First-principles data

According to r²SCAN, YB₂ on a c-BN(001) substrate has an energy per unit interface area of 3.23 J m-2.
According to r2SCAN+rVV10, P42/mnm TaO2(100) on Imm2 Cu2SnTe3(101) has a work of separation W_sep of 0.44 J m-2, a shortest nearest-neighbour distance across the interface of 2.14 Å and an interfacial contact potential of 0.21 eV.
According to r2SCAN+rVV10, the orthorhombic TiGe₂(111)/tetragonal AlInAs₂(100) [zincblende (110)] interface (remark: this method failed a lab check: work of separation) has a work of separation W_sep of 0.93 J m-2.
At the r2SCAN+rVV10 level, CuAu(101) on Ca-ended CaSnO3(010) (orthorhombic perovskite structure) shows an interface distance d_int of 2.34 Å.
According to dielectric-dependent PBE0, the InGaAs₂/a-Al₂O₃ interface (remark: a learned potential made the glass; this method failed its lab check) has a computed energy gap of the insulator of 7.250 eV.
At the a dielectric-dependent hybrid with spin–orbit coupling level, the CaSnO₃/La₀.₅Y₀.₅ScO₃ heterojunction, strained to CaSnO₃ (001) (remark: this method failed a lab check: barrier for electrons) shows a CBM of La₀.₅Y₀.₅ScO₃ relative to CaSnO₃ of 2.235 eV.
According to r2SCAN+rVV10, P4/nmm LaOCl(001) on Im-3m Ta(110) (remark: an idealized interface; this method failed its lab check) has an inverse interfacial capacitance density at fixed ionic positions of -2.6 m²/F and an interface contribution to EOT (frozen ions) of -0.9 Å.
According to r2SCAN with hybrid band edges, the Ge/a-Ta₀.₇Ho₀.₃O₂.₂ interface (remark: a learned potential made the glass; this method failed its lab check; 4f levels left out) has a conduction band offset (Ta₀.₇Ho₀.₃O₂.₂ minus Ge) of 1.82 eV and a valence band offset (barrier for holes from Ge into Ta₀.₇Ho₀.₃O₂.₂) of 3.329 eV.
At the r2SCAN+rVV10 level, Fm-3m Mg2Ge(111) on Pmn21 Ag3PSe4(010) shows a work of separation W_sep of 0.74 J m-2, a shortest nearest-neighbour distance across the interface of 2.49 Å and an interfacial dipole of -1.47 eV.
At the r2SCAN+rVV10 with HSE06 band edges level, I-4 Zr3Te(100) on P4/nmm AgLaOS(001) (remark: this method failed a lab check: a barrier's change between two metals on one substrate) shows an n-type SBH of 0.36 eV and a p-type SBH of 2.03 eV.
According to r2SCAN+rVV10, the trigonal SiTe₂(0001)/monoclinic In₂Ge₂O₇(010) interface (remark: this method failed a lab check: work of separation) has a work of separation W_sep of 0.52 J m-2.
According to r2SCAN+rVV10 with HSE06 band edges, the tetragonal BaTe₂(101)/M'-GdTaO₄(001) heterojunction (remark: 4f levels left out) has a VBM of BaTe₂ relative to GdTaO₄ of 3.81 eV and a CBM of BaTe₂ relative to GdTaO₄ of -0.72 eV.
At the r2SCAN+rVV10 with HSE06 band edges level, the tetragonal MgSiAs₂(101)/tetragonal AgGaSe₂(101) heterojunction, lattice match 3 (remark: this method missed its lab check) shows a VBM of MgSiAs₂ relative to AgGaSe₂ of -0.09 eV and a CBM of MgSiAs₂ relative to AgGaSe₂ of 0.28 eV.
According to r2SCAN+rVV10 with HSE06 band edges, the tetragonal SrNb₄O₆(001)/cubic CdTe(100) contact (remark: this method failed a lab check: a barrier's change between two metals on one substrate) has an n-type SBH of 0.36 eV and a p-type SBH of 0.93 eV.
At the r2SCAN+rVV10 level, P-4m2 HgCdTe2(001) [zincblende (100)] on I4/mmm Ba2PbO4(001) shows a work of separation W_sep of 0.42 J m-2, a shortest nearest-neighbour distance across the interface of 2.17 Å and an interfacial dipole of 1.38 eV.
At the r2SCAN+rVV10 with dielectric-dependent hybrid r2SCAN band edges level, the chalcopyrite CuAlTe₂(110)/zinc-blende ZnTe(110) heterojunction shows a VBM of CuAlTe₂ relative to ZnTe of 0.32 eV.
According to r2SCAN with HSE06 band edges, ZrSi₂ on a CdS(101̄0) substrate (remark: this method failed a lab check: a barrier's change between two contacts on one III–V crystal; this method failed a lab check: a barrier's change between two nitrides or other such compounds on Si or Ge) has an n-type SBH of 0.23 eV and a p-type SBH of 1.93 eV.
At the r²SCAN level, In_Si at the A-type NiSi₂/Si(111) interface (1.95×10¹⁴ cm⁻²) (remark: an idealized interface; this method failed its lab check) shows an energy of the substitutional solute deep inside the Si region, relative to the primary interface site of 0.77 eV, an energy at the substitutional site in the sixth Si atomic layer relative to the main interface site of 0.76 eV, a substitutional impurity energy in the third atomic plane of silicon, referenced to the principal interface site of 0.71 eV, an energy on the substitutional site in the first atomic layer of Si relative to the main interface site of 0.68 eV, a relative energy E_rel at the silicon site in the 1st atomic plane of NiSi₂ (main interface site taken as zero) of 0.00 eV and an energy on the Si site in the third NiSi₂ atomic layer relative to the main interface site of 0.53 eV.
At the r2SCAN+rVV10 level, the interface between W(110) and CaWO₄(112) (remark: the interface didn't stay intact) shows an interface distance d_int of 1.14 Å.
At the r2SCAN+rVV10 level, the β-W(111)/hexagonal Co(0001) interface shows a work of separation W_sep of 4.80 J m-2, a shortest nearest-neighbour distance across the interface of 2.37 Å and an interfacial contact potential of -0.68 eV.
At the a dielectric-dependent hybrid with spin–orbit coupling level, the β-Al₀.₂₅Ga₁.₇₅O₃/β-Al₀.₅In₀.₅GaO₃ heterojunction, strained to β-Al₀.₂₅Ga₁.₇₅O₃ (010) shows a CBM of β-Al₀.₅In₀.₅GaO₃ relative to β-Al₀.₂₅Ga₁.₇₅O₃ of -0.392 eV, a computed band gap of β-Al₀.₂₅Ga₁.₇₅O₃ of 5.310 eV and a computed band gap of β-Al₀.₅In₀.₅GaO₃ of 4.691 eV.
At the r²SCAN level, MgIr₂ on a Ge(111) substrate shows an energy per unit interface area of 0.61 J m-2.
At the r2SCAN+rVV10 level, the CsCl-type LiTl(110)/trigonal Hf₂N₂S(011̄1) interface shows a shortest nearest-neighbour distance across the interface of 2.00 Å and an interfacial dipole of -0.60 eV.
At the r2SCAN+rVV10 with HSE06 band edges level, P21/c La2Si2O7(011) on R3m MoS2(0001) shows a VBM of La₂Si₂O₇ relative to MoS₂ of -0.24 eV and a CBM of La₂Si₂O₇ relative to MoS₂ of 5.30 eV.